At the r²SCAN+rVV10 level, Sc6PtLiI12 (R-3) (remark: the magnetic order is undecided) shows a largest atomic moment of 0.08 μB and a magnetisation of 0.02 T.

At the HSE level, HgBe6H12 (R-3) shows a theoretical least direct gap of 4.62 eV.

At the HSE level, Sn23Ga2Sr7O32 (P1) shows a theoretical band gap of 1.8 eV.

According to r²SCAN, MoCa3O6 (R3) has a shear modulus of 55 GPa and a Young's modulus of 142 GPa.

At the RPBE level, Zr3P2S2(010) (Cmmm) shows an adsorption energy of N by RPBE of 0.52 eV.

At the r²SCAN level, Mn5Si3B (P-62m) shows a largest atomic moment of 2.77 μB, a magnetisation of 1.42 T, a size of the spin polarisation at Fermi level of 10 % and a lead of parallel spins over the best other order of 65 meV per magnetic atom.

At the r²SCAN+rVV10 level, GaHgS2Cl (Pmn21) shows a theoretical least direct gap of 1.61 eV.

At the r²SCAN level, ZrCa2O4(001) (Pbca) shows a surface energy of 1.0 J/m².

At the HSE level, BaTl2SiS4 (P21/c) shows a theoretical least direct gap of 3.14 eV and a theoretical band gap with spin-orbit coupling of 2.83 eV.

At the r²SCAN level, Al3LaC3(0001) (P63mc) (remark: may be polar) shows a surface energy of 1.6 J/m².

At the r²SCAN+rVV10 level, Bi12Zn6GdCa5Sr5K (Cm) shows a volume of 31 Å³ per atom.

According to HSE, Ca3BeV12O32 (Cm) (remark: the magnetic order is undecided) has a largest atomic moment of 0.76 μB, a magnetisation of 0.07 T and a lead of parallel spins over the best other order of 0.0 meV per magnetic atom.

According to r²SCANh, Cd2TeS (P3m1) has a theoretical least direct gap of 0.99 eV, a theoretical band gap with spin-orbit coupling of 0.72 eV, a density of 5.33 g/cm³ and an energy above competing phases of 55 meV/atom.

According to DD-r²SCANH with spin-orbit coupling, LuHf2ZrN5 (Cm) has an excess of the least direct gap over the band gap by DD-r2SCANH of 0.57 eV.

According to r²SCAN+U, nickel(II) stannate (R3c) has a formation energy of -1.7 eV per atom.

According to r²SCAN, Ga2ZnZr (P42/mmc) has a shear modulus of 74 GPa and a Young's modulus of 182 GPa.

According to r²SCAN+rVV10, AcSCl (F-43m) has a volume of 29 Å³ per atom.

According to r²SCAN+rVV10, Ba4C7 (P212121) has a bulk modulus of 45 GPa.

At the HSE level, HfSr2O4 (Pbam) shows a theoretical least direct gap of 5.03 eV, a density of 6.68 g/cm³ and an energy above competing phases of 39 meV/atom.

At the r²SCAN level, Mn4Si7 (P-4c2) shows a density of 5.39 g/cm³ and a cohesive energy of 4.39 eV/atom. Experimentally, Mn4Si7 (P-4c2) has a density of 5.186 g/cm³ (tetragonal Mn4Si7 type).

According to r²SCAN+rVV10, Li6NaRbSi8O20 (P2/m) has a volume of 13 Å³ per atom.

At the r²SCAN+rVV10 level, Li4CdZnIn4Se4S6 (P21/m) shows a formation energy of -1.0 eV per atom.

According to r²SCAN, Hf3Gd2 (Cmcm) has a volume of 27 Å³ per atom.

At the r²SCAN+rVV10 level, K2PdP2 (Cmcm) shows a magnetic moment of 0.0 μB per atom.

According to r²SCAN, TiHfCN(001) (P4/nmm) (slab: large) has an adsorption energy of H by r2SCAN of 0.29 eV.

According to r²SCAN+U, TaCu16Gd7O32 (P1) has a density of 7.41 g/cm³ and an energy above competing phases of 62 meV/atom.

According to HSE, lanthanum tungsten nitride (Pna21) has a formation energy of -1.0 eV per atom.

At the r²SCAN level, Fe24Ta27Si(0001) (R-3m) (remark: on the Ta side of (0001), next to Ta) shows a barrier to splitting gaseous CH4 in r2SCAN of 0.24 eV, a barrier to splitting adsorbed CH4 in r2SCAN of 0.50 eV, a transition-state energy for splitting CH4 in r2SCAN of 0.24 eV and an energy of CH4's fragments side by side in r2SCAN of -1.20 eV.

At the r²SCAN, with faces that a learned potential relaxed and DFT didn't level, Ti29O14N21 (R-3) shows a formation energy of a 5 nm particle, from slabs that a learned potential relaxed and DFT didn't of -2.236 eV per atom.

At the r²SCAN+rVV10 level, Co2LaB2(103) (I4/mmm) (spin-paired calculation) shows a work function of 3.6 eV.

At the r²SCAN level, K2W7N12 (P-31m) shows a formation energy of -0.5 eV per atom.

At the r²SCAN+rVV10 level, IrSnPdSbS2 (Pca21) shows a bulk modulus of 133 GPa.